{"compound": "C-type Y2O3", "system": "nickel incorporated on the yttrium sublattice, charge -1, spin 1, on the Y site with 6 O at a mean 2.28 Å, about S6 symmetry, nucleus: Ni with 6 O at 2.24 Å, part of the defect and with the most spin", "method": "PBEsol on HSE06 geometries", "remark": "not checked against measurements", "nickel-61 quadrupolar coupling constant CQ [MHz]": -10.7}
{"compound": "diamond cubic Si", "space_group": "Fd-3m", "system": "Se on Si's site next to interstitial Ni, charge +1, spin 1/2, about Cs symmetry, nucleus: Ni with 5 Si at 2.31 to 2.41 Å and 1 Se at 2.43 Å, part of the defect, 4.6 Å from the atom with the most spin", "method": "DD-PBE0 on HSE06 geometries", "remark": "not checked against measurements; probably depends on the cell's size", "nickel-61 quadrupolar coupling constant CQ [MHz]": -5.74}